formula & symmetry & case & theory & result & measured \\
\hline
In$_2$PAs & P$\bar{4}$m2 & - & SevenNet-l3i5 (machine-learned potential) & E$_{form}$ -0.24 eV atom⁻¹ & - \\
MnWSb$_2$ & P$\bar{3}$m1 & - & PET-OMat-S (machine-learned potential) & elastic tensor component C$_{11}$ 71.21 GPa; elastic tensor component C$_{12}$ 83.67 GPa; elastic tensor component C$_{13}$ 72.79 GPa; elastic tensor component C$_{33}$ 125.8 GPa; elastic tensor component C$_{44}$ 70.37 GPa & - \\
γ′-TiNi$_3$ & - & - & EAM (force field) & Voigt–Reuss–Hill shear modulus 60.05 GPa; Young's modulus (Voigt–Reuss–Hill average) 157.8 GPa; elastic tensor component C$_{11}$ 183.9 GPa; elastic tensor component C$_{12}$ 119.5 GPa; elastic tensor component C$_{44}$ 91.02 GPa; Poisson's ratio (Voigt–Reuss–Hill average) 0.314 & - \\
PdNi & P$\bar{3}$m1 & -1% biaxial strain parallel to (0001) & MACE-MPA-0 (machine-learned potential) & E$_{strained}$ − E$_{unstrained}$ 2.795 meV/atom; mean in-plane stress (negative in compression) -3.455 GPa & - \\
Sn$_2$Ge$_3$Si$_7$ & Cm & +1.5% [001] uniaxial strain & DFT-PBEsol & theoretical E$_{gap}$ 0.00 eV & - \\
Pd3Pt2NiGe3 & Pm & - & MACE-MPA-0 (machine-learned potential) & lowest zone-center optical phonon frequency (negative if imaginary) 55.03 cm-1 & - \\
Cd$_3$S$_2$Te & P3m1 & -3% biaxial strain parallel to (0001) & DFT (LDA) & mean atomic volume 26.0 A^3/atom & - \\
Hf$_2$Ta$_3$C$_5$ & R$\bar{3}$m & - & DFT-PBEsol & elastic tensor component C$_{33}$ 559.0 GPa; elastic tensor component C$_{44}$ 251.0 GPa & - \\
TaSnSe4 & P-3m1 & - & PBE+D3(BJ) & mean atomic volume 23.3 A^3/atom & - \\
Au4In7Bi & Amm2 & - & optB88-vdW & theoretical E$_{gap}$ 0.00 eV & - \\
RuNi$_6$Al & P4/mmm & - & revPBE & theoretical E$_{gap}$ 0.00 eV & - \\
TiSi & Cmmm & -1.2% biaxial strain parallel to (100) & DFT-PBEsol & theoretical E$_{gap}$ 0.00 eV & unstrained TiSi (Pnma): band gap 0 eV (metallic, no gap) \\
Al$_2$Ga$_2$NP$_3$ & R3m & pressure: 1.5 GPa & DFT-PBEsol & length of lattice vector a 3.682 angstrom; lattice parameter c 36.35 angstrom; density 3.506 g/cm3; mean NN distance 2.197 angstrom; shortest Ga nearest-neighbour distance 1.945 angstrom; maximum first-shell bond length around gallium 2.334 angstrom & - \\
TlGaBi$_2$ & P4/mmm & -0.8% [100] uniaxial strain & DFT-PBE & average DOS within approximately ±0.2 eV of the Fermi level 0.471 states/eV per atom; E$_{strained}$ − E$_{unstrained}$ 0.142 meV/atom; longitudinal stress in uniaxial tension (+) or compression (−) -0.162 GPa & - \\
BiAsO4 & I41/a & +2% biaxial strain in the (001) plane & HSE06@PBE & theoretical minimum vertical band gap 4.236 eV & - \\
SbB2N3 & Cmcm & at 4 GPa & HSE06@PBE & theoretical E$_{gap}$ 0.90 eV & - \\